DFT results

With Boltzmann equation in PET-MAD, on a structure that the potential relaxed and DFT didn't, with Ta's mass set to 93, we obtain for CaTaNbO4 in Pma2 (temperature: 300, mass of: Ta, mass: 93.0) a MLIP-BTE ⟨κ_l⟩ at 300 K with one element assigned a different mass of 21.76 W m⁻¹ K⁻¹, an average isotopically pure lattice thermal conductivity at 300 K (BTE, machine-learning potential, atomic mass of one element changed) of 22.00 W m⁻¹ K⁻¹, a mean relative phonon linewidth at 300 K (BTE, machine-learning potential, one element's mass changed) of 0.60 %, an off-diagonal share of the phonon thermal conductivity at 300 K (BTE, machine-learned force field, mass of one atomic species changed) of 1.54 %, a MLP-BTE ratio of four-phonon to total scattering for heat-conducting modes at T = 300 K, with the mass of one atomic species altered of 3.8 % and a phonon MFP at 50% κ_L accumulation at 300 K from the MLIP-based BTE with the atomic mass of one element modified of 71.2 nm.

Calculations on AgAuHg in P3m1 with G₀W₀@r²SCAN yield a G0W0 electron lifetime at 2 eV of 16.8 fs, a G0W0 electron inelastic scattering length at 2 eV of 21.6 nm, a G0W0 electron inelastic scattering length at 5 eV of 4.5 nm, a G0W0 hole lifetime at 2 eV of 16.2 fs and a hot-hole inelastic mean free path λ_h at 2 eV from one-shot GW of 14.9 nm.